DFT results

B2GP-PLYP-D3(BJ)//ωB97X-D3(BJ) gives dissociative electron ionisation of an isolated SiHBr₂ molecule giving neutral SiHBr, Br⁺ and 2 outgoing electrons (remark: not checked against measurements) a thermochemical threshold energy at 0 K of 14.35 eV.

r²SCAN+rVV10 predicts that EtNH2 adsorbed on hydroxylated α-Al2O3(0001), with 15.3 bridging OH per nm² (coverage 0.73 per nm², intact) has a deformation energy of the surface of 0.05 eV, a deformation energy of the adsorbate of 0.00 eV, an interaction energy of the deformed adsorbate and surface of -0.68 eV and a nonlocal dispersion term of the adsorption energy of -0.21 eV.

scalar-relativistic r²SCAN gives a neutral Cr atom interacting with a neutral Xe atom in vacuum (lowest of the calculated electronic states) an energy of the next electron configuration found above the lowest (0.5 Å apart) of 0.40 eV, an energy of the next electron configuration found above the lowest (0.6 Å apart) of 0.59 eV, an energy of the next electron configuration found above the lowest (0.7 Å apart) of 0.34 eV, an energy of the next electron configuration found above the lowest (1 Å apart) of 0.25 eV, an energy of the next electron configuration found above the lowest (1.1 Å apart) of 0.22 eV and an energy of the next electron configuration found above the lowest (1.2 Å apart) of 0.68 eV.

r²SCAN+rVV10 gives the reaction MoO2Cl2 → MoO2Cl* + Cl* at a full inhibitor layer of diethyl sulfide (bound by Et2S → C2H5S* + C2H5*; 2.2 per nm²), less one molecule per cell, on clean TiN(100) (1.78 nm² periodic slab model) (remark: not checked against measurements; from a constrained structure, not a true saddle) a transition-state energy (relative to the separated reactants) of -3.30 eV, an activation barrier (from the adsorbed state) of 1.24 eV and a shift of the transition-state energy by the inhibitor (inhibited less uninhibited surface, each at its best site) of 0.66 eV.

HSE06 hybrid DFT predicts that HfO₂:(Sc,F) in the polar Pca2₁ phase, 3.12% cation-site Sc and 1.56% anion-site F (zero external stress, one Hf₃₁ScO₆₃F SQS supercell, one domain, index 1 for the long axis and 3 for the polar axis, pointing along P relative to fluorite) (remark: not checked against measurements) has a piezoelectric constant d33 of -1.6 pm/V, a piezoelectric constant d31 of -3.8 pm/V, a piezoelectric constant d32 of -1.5 pm/V, a piezoelectric constant d15 of -3.5 pm/V, a piezoelectric constant d24 of 5.2 pm/V and a piezoelectric constant d33,f of a clamped film (along c) of -3.02 pm/V.

B3LYP-D4/C-PCM gives the aqueous cleavage of the Si-O bond of Si(OSiH3)3-OH (a cluster model of SiO2) by two HF (3 further explicit waters, etchant at 1 mol/L, its parts already together, associative path) (remark: this method missed its lab check) a Gibbs energy rise at 25 °C (between the two points that set ωB97M-V's barrier) of 70.8 kJ/mol.

HSE06 hybrid DFT predicts that Cl_O in amorphous In-Ga-Zn-O (In:Ga:Zn = 1:2:1) (O site with initial bond lengths O–Ga = 1.84 and 1.93 Å, O–In = 2.10 Å, O–Zn = 2.30 Å) (remark: a learned potential made the glass; not checked against measurements; one site in one model; includes a lasting rearrangement of the glass) has a reaction energy of filling the O vacancy (negative if favourable) (from ½Cl2, charge 0 when empty and +1 when filled, Fermi level at the conduction band minimum) of -0.87 eV and a reaction energy of filling the O vacancy (negative if favourable) (from ½Cl2, charge +2 when empty and +1 when filled, Fermi level at the conduction band minimum) of -1.61 eV.

HISS + transition-state theory with r²SCAN prefactors predicts that missing oxygen atom in amorphous In-Ga-Zn oxide with In, Ga and Zn in the atomic ratio 3:1:2 (independent structural model 6 with 168 atoms) (remark: a learned potential made the glass; not checked against measurements; the highest saddle's energy is only estimated; corrected for the glass's own relaxation; a lower path may be missing) has a log10 of the defect's diffusivity in cm²/s (at 200 °C, Fermi level at the conduction band minimum, with trapping at charge 0) of -18.2.

HSE06 on r²SCAN+rVV10 geometries predicts that In-doped rocksalt Al₀.₆₇Sc₀.₃₃N with 4.17% of the cation sites substituted (stress-free, Al₃₀Sc₁₆In₂N₄₈ SQS supercell, one configuration) (remark: the same calculation in r2SCAN+rVV10 missed its lab check) has an energy relative to the wurtzite phase of 148.3 meV per formula unit.

HSE06 on r²SCAN+rVV10 geometries predicts that ferroelectric orthorhombic (Pca2_1) Hf₀.₅Zr₀.₅O₂ with 1.56% uncompensated oxygen vacancies (per O site) ((001) epitaxial film, biaxial strain of -2%, alloy modelled by one Hf₁₆Zr₁₆O₆₃ SQS, spatially uniform switching by oxygen transit through the metal planes, via Pbcm) (remark: not checked against measurements) has a switching barrier of 149.1 meV per formula unit.

HSE06 hybrid DFT predicts that Hf-site Ru in monoclinic hafnium oxide (P2₁/c) (net magnetization 3 μB (q = +1), 2 μB (q = 0)) (remark: the host also self-traps holes; such barriers missed their lab check, and real ones can be far lower) has a classical capture barrier from the configuration-coordinate curves (hole capture at charge 0) of 0.37 eV and a Marcus capture barrier (hole capture at charge 0) of 0.30 eV.

RPBE//r²SCAN+rVV10 predicts that the reaction SiH2(g) + H* → SiH3* (insertion in a surface bond) at a surface Ge atom on hydrogen-covered germanium (110) surface (1.36 nm² simulation cell) (remark: not checked against measurements; a structure isn't fully relaxed) has a reaction energy (from the separated reactants to the product) of -2.44 eV.